Computed values

Compound  Space group  Functional  Result
TaNb4V  P-3m1  r2SCAN  mean atoms-in-molecules (AIM) basin volume for Ta 19.5 Å^3; mean atoms-in-molecules (AIM) basin volume for Nb 17.9 Å^3; mean atoms-in-molecules (AIM) basin volume for V 13.8 Å^3
C13H10ClNO2  P-1  r²SCAN+rVV10  mean atoms-in-molecules (AIM) basin volume for C 9.9 Å^3; mean atoms-in-molecules (AIM) basin volume for H 5.5 Å^3; mean atoms-in-molecules (AIM) basin volume for O 17.2 Å^3; mean atoms-in-molecules (AIM) basin volume for N 14.0 Å^3; mean atoms-in-molecules (AIM) basin volume for Cl 30.4 Å^3
K2LiBe2F7  P-42_1m  r2SCAN  mean atoms-in-molecules (AIM) basin volume for K 18.9 Å^3; mean atoms-in-molecules (AIM) basin volume for Li 3.1 Å^3; mean atoms-in-molecules (AIM) basin volume for Be 1.3 Å^3; mean atoms-in-molecules (AIM) basin volume for F 16.6 Å^3
Er2YbS4  Pnma  r2SCAN  mean atoms-in-molecules (AIM) basin volume for Er 14.8 Å^3; mean atoms-in-molecules (AIM) basin volume for Yb 16.0 Å^3; mean atoms-in-molecules (AIM) basin volume for S 28.2 Å^3
Ni3InTe2  I4/mmm  r2SCAN  mean atoms-in-molecules (AIM) basin volume for Ni 13.7 Å^3; mean atoms-in-molecules (AIM) basin volume for In 22.5 Å^3; mean atoms-in-molecules (AIM) basin volume for Te 26.7 Å^3
Ta2WSe6  C2/m  r²SCAN+rVV10  mean atoms-in-molecules (AIM) basin volume for Ta 13.0 Å^3; mean atoms-in-molecules (AIM) basin volume for W 15.2 Å^3; mean atoms-in-molecules (AIM) basin volume for Se 26.1 Å^3
Hf2Pd9In  P4/mmm  r2SCAN  mean atoms-in-molecules (AIM) basin volume for Hf 12.4 Å^3; mean atoms-in-molecules (AIM) basin volume for Pd 16.7 Å^3; mean atoms-in-molecules (AIM) basin volume for In 14.9 Å^3
Ca6Mg5Al  Immm  r2SCAN  mean atoms-in-molecules (AIM) basin volume for Ca 17.7 Å^3; mean atoms-in-molecules (AIM) basin volume for Mg 41.0 Å^3; mean atoms-in-molecules (AIM) basin volume for Al 50.8 Å^3
BaMgGa  Pnma  r2SCAN  mean atoms-in-molecules (AIM) basin volume for Ba 30.6 Å^3; mean atoms-in-molecules (AIM) basin volume for Mg 12.1 Å^3; mean atoms-in-molecules (AIM) basin volume for Ga 46.1 Å^3
Hf2Zr3P2Te4  R-3m  r²SCAN+rVV10  mean atoms-in-molecules (AIM) basin volume for Hf 13.8 Å^3; mean atoms-in-molecules (AIM) basin volume for Zr 15.3 Å^3; mean atoms-in-molecules (AIM) basin volume for P 23.5 Å^3; mean atoms-in-molecules (AIM) basin volume for Te 33.9 Å^3
WMoNiP3  C2/m  r2SCAN  mean atoms-in-molecules (AIM) basin volume for W 13.6 Å^3; mean atoms-in-molecules (AIM) basin volume for Mo 13.3 Å^3; mean atoms-in-molecules (AIM) basin volume for Ni 10.1 Å^3; mean atoms-in-molecules (AIM) basin volume for P 15.7 Å^3
Zr2Cu3Al  P6_3/mmc  r2SCAN  mean atoms-in-molecules (AIM) basin volume for Zr 16.0 Å^3; mean atoms-in-molecules (AIM) basin volume for Cu 16.7 Å^3; mean atoms-in-molecules (AIM) basin volume for Al 12.0 Å^3
MgV2Ir3  P4/mmm  r2SCAN  mean atoms-in-molecules (AIM) basin volume for Mg 5.1 Å^3; mean atoms-in-molecules (AIM) basin volume for V 8.8 Å^3; mean atoms-in-molecules (AIM) basin volume for Ir 20.9 Å^3
BaNi4Au8  I4/mmm  r2SCAN  mean atoms-in-molecules (AIM) basin volume for Ba 21.2 Å^3; mean atoms-in-molecules (AIM) basin volume for Ni 11.8 Å^3; mean atoms-in-molecules (AIM) basin volume for Au 19.3 Å^3
Co(AsF6)2 (cobalt(II) hexafluoroarsenate)  P-1  r²SCAN+U+rVV10  mean atoms-in-molecules (AIM) basin volume for Co 9.2 Å^3; mean atoms-in-molecules (AIM) basin volume for As 5.1 Å^3; mean atoms-in-molecules (AIM) basin volume for F 13.1 Å^3
rock-salt NaF  Fm-3m  r2SCAN  mean atoms-in-molecules (AIM) basin volume for Na 7.8 Å^3; mean atoms-in-molecules (AIM) basin volume for F 16.5 Å^3